Calculated properties

According to HSEsol+SOC, AuCu(101) surface [#141] (film thickness 10.3 Å) has a density of states within about 0.2 eV of the Fermi level of 0.240 states/eV per atom.
According to LDA, a (110)-oriented film of Hf2Au3 (roughly 7 angstroms thick) has a density of states within about 0.2 eV of the Fermi level of 0.881 states/eV per atom.
At the r²SCAN+rVV10 level, HfCoSi3(100) surface [#65] (film thickness 7.6 Å) shows a density of states within about 0.2 eV of the Fermi level of 0.568 states/eV per atom.
At the HISS level, NiCu2Al(11-20) surface [#160] (film thickness 5.2 Å) shows a density of states within about 0.2 eV of the Fermi level of 0.349 states/eV per atom.
At the PBEsol level, Pd2Au3Sn2(010) surface [#12] (film thickness 3.5 Å) (remark: doubtful) shows a density of states within about 0.2 eV of the Fermi level of 0.454 states/eV per atom.
According to TM, a (001)-oriented film of Mg3PdIn (thickness: approx. 9 Å, indexing: ordered cell, substitution: Al for outermost In) (remark: doubtful) has a density of states within about 0.2 eV of the Fermi level of 0.551 states/eV per atom.
At the r²SCAN+SOC level, ScAuIn(10-10) surface [#189] (film thickness 4.4 Å) shows a density of states within about 0.2 eV of the Fermi level of 0.994 states/eV per atom.
According to vdW-DF2, Fe4CoAl2(0001) surface [#166] (film thickness 11.5 Å) has a density of states within about 0.2 eV of the Fermi level of 0.971 states/eV per atom, a spin polarisation near the Fermi level of -23.70 % and a largest spin moment on one atom of 2.595 μB.
According to r²SCAN, Rh5Sn [#12] has a density of states within about 0.2 eV of the Fermi level of 1.286 states/eV per atom.
At the HSEsol level, Sc3Pt2Ag3(10-10) surface [#189] (film thickness 12.5 Å) shows a density of states within about 0.2 eV of the Fermi level of 0.478 states/eV per atom.
At the PBEsol level, Nb3W2Mo4(10-10) surface [#164] (film thickness 15.5 Å) shows a density of states within about 0.2 eV of the Fermi level of 0.689 states/eV per atom.
According to PBEsol, a (101) film of Ca4PtAu (about 12 Å thick ({111} on the underlying cubic axes), with Mg for the outermost Ca) has a density of states within about 0.2 eV of the Fermi level of 0.376 states/eV per atom.
At the PBEsol level, Nd2Fe2O3Se2 [#139] (remark: doubtful) shows a density of states within about 0.2 eV of the Fermi level of 1.896 states/eV per atom and a spin polarisation near the Fermi level of 65.08 %.
At the HSE06 level, NbWMo3(110) surface [#107] (film thickness 4.5 Å) shows a density of states within about 0.2 eV of the Fermi level of 0.844 states/eV per atom.
According to HSE06, the (0001) surface of CrPd3Cu3 [P63/m] (6.6 Å film) (remark: not the ground state; doubtful: the cells may be in different spin or electronic states, so their differences needn't come from the stated change) has a density of states within about 0.2 eV of the Fermi level of 0.254 states/eV per atom, a spin polarisation near the Fermi level of 31.94 % and a largest spin moment on one atom of 3.752 μB.
At the LDA level, NiBiSe(001) surface [#198] (film thickness 12.3 Å) shows a density of states within about 0.2 eV of the Fermi level of 0.553 states/eV per atom.
According to HISS, a (100) film of Y2GaSi2 (about 8 Å thick (on the ordered crystal's own axes), with Lu for the outermost Y) has a density of states within about 0.2 eV of the Fermi level of 0.344 states/eV per atom.
At the PBEsol level, Sc2GeN(10-10) surface [#194] (film thickness 13.9 Å) shows a density of states within about 0.2 eV of the Fermi level of 0.424 states/eV per atom.
According to PBEsol, ScAu3(100) surface [#59] (film thickness 4.8 Å) has a density of states within about 0.2 eV of the Fermi level of 0.521 states/eV per atom.
According to HSE06, PdPt2Sb2(10-11) surface [#166] (film thickness 10.3 Å) (remark: doubtful) has a density of states within about 0.2 eV of the Fermi level of 0.304 states/eV per atom.
At the r²SCAN level, Heusler TiNi2Sn shows a density of states within about 0.2 eV of the Fermi level of 0.614 states/eV per atom and a mean Fermi velocity of 3.316 10⁵ m/s.
According to r²SCAN, the (100) surface of LaAg2SnGe [I4mm] (4.4 Å film) has a density of states within about 0.2 eV of the Fermi level of 0.314 states/eV per atom.
At the r²SCAN level, BaPdP(110) surface [#109] (film thickness 12.4 Å) shows a density of states within about 0.2 eV of the Fermi level of 0.533 states/eV per atom.
According to PBEsol, nickel germanide [#129] has a density of states within about 0.2 eV of the Fermi level of 0.318 states/eV per atom and a mean Fermi velocity of 6.070 10⁵ m/s.
According to r²SCAN, TiTaNbRh(110) surface [#99] (film thickness 6.7 Å) has a density of states within about 0.2 eV of the Fermi level of 1.298 states/eV per atom.
At the PBEsol level, a (11-20)-oriented film of BaAgSi (thickness: approx. 11 Å, indexing: ordered cell, substitution: Cu for outermost Ag) shows a density of states within about 0.2 eV of the Fermi level of 0.801 states/eV per atom.
According to r²SCAN+SOC, V5Ir(100) surface [#65] (film thickness 8.5 Å) has a density of states within about 0.2 eV of the Fermi level of 0.910 states/eV per atom.
At the r²SCAN level, ordered Hf1.5Ti0.5Pd [#99] shows a density of states within about 0.2 eV of the Fermi level of 0.604 states/eV per atom.
According to optB86b-vdW, WCrB [Immm] has a density of states within about 0.2 eV of the Fermi level of 0.504 states/eV per atom.
At the PBEsol level, V4Rh(001) surface [#12] (film thickness 13.1 Å) shows a density of states within about 0.2 eV of the Fermi level of 1.093 states/eV per atom.
At the HSE06 level, the (100) surface of Rh3Ni [I4/mmm] (3.7 Å film) shows a density of states within about 0.2 eV of the Fermi level of 0.474 states/eV per atom, a spin polarisation near the Fermi level of -52.78 % and a largest spin moment on one atom of 1.440 μB.
At the r²SCAN level, the (001) surface of rock-salt YSe [Fm-3m] (14.2 Å film) shows a density of states within about 0.2 eV of the Fermi level of 0.395 states/eV per atom.